Computed values

Si(001)–SiO$_{2}$ interface model 3, Si atom (bonded to 2 O at 1.64 to 1.65 Å and 2 Si at 2.32 to 2.35 Å; 0.6 Å from the defect's centre; 0.9 Å into the Si from the interface) at a regular Si-Si bond with added F (charge 0; spin moment 1 μB; 0.5 Å into the Si from the interface) in a stack | r²SCAN ΔSCF on HSE06 geometries (remark: atoms' shifts narrowly missed their lab check; one small model of the interface; the mean of any spin-split line; the passivant doesn't stay bonded at the defect; the named bond stays whole, and another breaks; the frozen core made Si's shifts 12% too large in test molecules) | Si 2p CLS vs. the same atom with the defect absent 0.13 eV
reaction of HF with Ge(OH)$_{3}$–OGe(OH)$_{3}$ (model compound for GeO$_{2}$) that cleaves the Ge–O linkage in aqueous solution, with 3 extra explicit water molecules and 1 M etchant, via an associative route | LC-ωPBE-D3(BJ)/SMD//B3LYP-D4 (remark: this method missed its lab check; the change with temperature is unreliable) | log10 of the pseudo-first-order Eyring rate constant per bond in s⁻¹ at 80 °C and 1 mol/L etchant 5.8
missing O atom near the interface of amorphous Al$_{2}$O$_{3}$ with amorphous InGa$_{3}$Zn$_{2}$O$_{8}$, 0.3 Å into the amorphous InGa3Zn2O8 from interface 1, total charge 0, reaction: the O vacancy + H2 → 2 H on its cations | r²SCAN (remark: one path at one site in one model; the products have a lower arrangement; not checked against measurements) | energy of the final state with respect to the neutral site plus free H$_{2}$ 1.02 eV
amorphous Al$_{2}$O$_{3}$ with 7.2 OH/nm², reaction O-H* + Mo(NMe2)4 → O-Mo(NMe2)3* + HNMe2 (Mo(NMe2)4 = tetrakis(dimethylamido)molybdenum) at a full inhibitor layer of bis(dimethylamino)dimethylsilane (bound by SiMe2(NMe2)2 + H* → SiC4H12N* + C2H7N; 1.8 per nm²), 1.11 nm² periodic slab model | r²SCAN+rVV10 (remark: not checked against measurements; one patch of a glass that a learned potential made; the slab has a lower form) | net reaction energy with reactants and products at infinite separation 0.45 eV
Ir(CH$_{2}$CHCH$_{2}$)(CO)* dissociation into Ir(CO)* and CH$_{2}$CHCH$_{2}$* on the Al/Ir-terminated IrAl(110) surface | RPBE//rev-vdW-DF2 | activation barrier relative to the adsorbed reactant 1.33 eV
hexagonal WC | r²SCAN + SOC (remark: not checked against measurements) | ħ²ω_p² (Drude, E ∥ a) 7.87 eV² | (ħω_p,c)² 8.28 eV²
0°-aligned InSe bilayer with one layer shifting laterally from AbbA BccB to AbbA CaaC registry, under 8 GPa of vertical compressive stress, atomic planes lettered upward, capitals mark anions | rev-vdW-DF2 (remark: not checked against measurements; sensitive to the choice of valence shells) | shear DW energy (FK model) 1.377 eV/nm | line energy of a tensile domain wall in the Frenkel-Kontorova model 2.274 eV/nm | tensile domain wall thickness in the FK model 2.31 nm
Σ5 (670)/(9-20)[001] asymmetric tilt grain boundary in fcc Ir | r²SCAN + Landauer transport (remark: this method missed its lab check; may not be converged) | areal resistance 0.642 fΩ m² | average probability that an electron coming from the (670) grain is reflected 56.4 % | average probability that an electron coming from the (9$\bar{2}$0) grain is reflected 56.7 % | Landauer G/A 0.8807 ×10¹⁵ S/m²
third transition state in the aqueous cleavage of the Si-O bond of SiH(OSiH3)2-OSiH3 (a cluster model of hydrogen silsesquioxane) by HF, 3 further explicit waters, etchant at 1 mol/L, associative path; at this point: Si-O breaks | B3LYP-D4/C-PCM | length of the Si–O bond to the leaving group 2.223 angstrom | absolute value of the imaginary frequency 72 cm⁻¹
gaseous ReO2Br, name: bromodioxorhenium | CCSD(T)//ωB97X-D3(BJ) (remark: not checked against measurements) | vertical ionization energy 9.70 eV | adiabatic ionization energy (AIE) 9.62 eV | EA_vert 2.15 eV | EA_adiab 2.45 eV | VDE of the anion 2.63 eV
decomposition of adsorbed CH$_{3}$N(C)CH$_{2}$ to adsorbed CH$_{3}$NC and adsorbed CH$_{2}$ on the Cu(111) surface | RPBE//rev-vdW-DF2 (remark: a stray imaginary mode, so a lower structure may lie near) | activation barrier relative to the adsorbed reactant 1.37 eV
zinc-blende AlP, $\mathrm{Zr_{Al}}$ defect, charge state +1 | HSE06 (remark: from a small supercell, whose images affect the defect strongly) | isotropic on-site force constant of Zr 14.3 eV/Å²